Simulation summary

In3GaTe10 (Cm) was studied in revPBE0 (remark: doubtful: it includes the strain energy of another functional's geometry), where its mixing energy relative to In2Te5 and Ga2Te5 in the Cc structure equals 5.570 meV/atom.